Simulation summary

[r²SCAN+rVV10] InAlSb2(001) slab (space group P-4m2, tetragonal), terminated by a half layer of In, with Sb beneath, from the bulk band edges: VBM depth below vacuum = 4.57 eV
[r²SCAN+rVV10] K2AuBi(100) slab (space group Cmcm, orthorhombic), K-terminated, with AuBi beneath, from the bulk band edges: VBM depth below vacuum = 2.02 eV
[HSE06] CdBeTe2(010) slab (space group Pmc21, orthorhombic), Te-terminated, with Be beneath, from the bulk band edges: VBM depth below vacuum = 5.60 eV
[HSE06] Ga4SnO8 (space group C2/m), (001) surface, ending in O over Ga, from the bulk band edges: VBM depth below vacuum = 9.22 eV
[HSE06] C6H8Ag2N4O6S (space group P-1), (11-1) surface, ending in H (out of AgCHO) over HO (out of HO2), half a plane of H, CNO, half a plane of H, O (out of HO2), AgH, CH2N2SO, C, AgCO (out of AgCHO) and H, from the bulk band edges: VBM depth below vacuum = 6.46 eV
[HSE06] SrHfV2O8(101) slab (space group C2/m, monoclinic), terminated by 2 O, with 2 O and V beneath, from the bulk band edges: VBM depth below vacuum = 8.50 eV
[HSE06] Pd2OCl2 (palladium(II) oxychloride) (space group I41/amd, tetragonal), (101)-oriented surface, terminated by a half layer of Pd, with Cl beneath, from the bulk band edges: VBM depth below vacuum = 6.95 eV
[HSE06] Ag2Al2TeSe3 (space group C2), (110) surface, ending in Ag over Se, from the bulk band edges: VBM depth below vacuum = 5.91 eV
[r2SCAN] FeAs2 (space group Pnnm), (101) surface, ending in As over Fe, from the bulk band edges: VBM depth below vacuum = 5.02 eV
[r2SCAN] NaYGeO4 (space group Pnma), (010) surface, ending in half a plane of Na over O, from the bulk band edges: VBM depth below vacuum = 6.44 eV
[HSE06] InGaN2(010) slab (space group Pmc21, orthorhombic), InN-terminated, with Ga beneath, from the bulk band edges: VBM depth below vacuum = 5.63 eV
[HSE06] Ba3Sb2O(010) slab (space group Pbam, orthorhombic), Ba-terminated, with O beneath, from the bulk band edges: VBM depth below vacuum = 1.93 eV
[HSE06] CdZnSe2(10-12) slab (space group P3m1, trigonal), terminated by a half layer of Zn, with Se beneath, from the bulk band edges: VBM depth below vacuum = 6.40 eV
[HSE06] Ba2ZnS3(001) slab (space group Pnma, orthorhombic), Ba-terminated, with S beneath, from the bulk band edges: VBM depth below vacuum = 4.59 eV
[HSE06] MgCd3S4(110) slab (space group P-43m, cubic), Cd2S2-terminated, with MgCdS2 beneath, from the bulk band edges: VBM depth below vacuum = 6.95 eV
[HSE06] Ag2In2SeS3(20-1) slab (space group C2, monoclinic), Ag-terminated, with S beneath, from the bulk band edges: VBM depth below vacuum = 6.17 eV
[r²SCAN+rVV10] Na2Hf(OH)6(10-14) slab (space group R-3, rhombohedral), H-terminated, with OH, NaOH and O beneath, from the bulk band edges: VBM depth below vacuum = 5.60 eV
[HSE06] FeC6H2O4N2·2H2O(110) slab (space group P-1, triclinic), O-terminated, with 2 H beneath, from the bulk band edges: VBM depth below vacuum = 5.85 eV
[HSE06] AgScCr2O8·2H2O(01-1) slab (space group P-1, triclinic), H-terminated, with a half layer of Ag and OH beneath, from the bulk band edges: VBM depth below vacuum = 6.98 eV
[r2SCAN] BiCuPdS3(100) slab (space group P212121, orthorhombic), Bi-terminated, with Cu, a half layer of S, Bi, 2 Pd, Cu and 6 S beneath, from the bulk band edges: VBM depth below vacuum = 3.69 eV
[r2SCAN] HfZrO4 (HZO) (space group P4/nbm, tetragonal), (111)-oriented surface, O-terminated, with 2 O beneath, from the bulk band edges: VBM depth below vacuum = 7.56 eV
[r2SCAN] Ba2Al6O11(010) slab (space group Pnnm, orthorhombic), terminated by 2 Al, with O beneath, from the bulk band edges: VBM depth below vacuum = 6.73 eV
[r²SCAN+rVV10] MnPSe3 (manganese phosphorus triselenide) (space group R-3, rhombohedral), (10-11)-oriented surface, Se-terminated, with Mn, Se, Se and P beneath, from the bulk band edges: VBM depth below vacuum = 5.26 eV
[r2SCAN] Cu2CdGeS4 (copper cadmium germanium sulfide) (space group I-42m, tetragonal), (110)-oriented surface, terminated by a half layer of Cu, with S beneath, from the bulk band edges: VBM depth below vacuum = 5.54 eV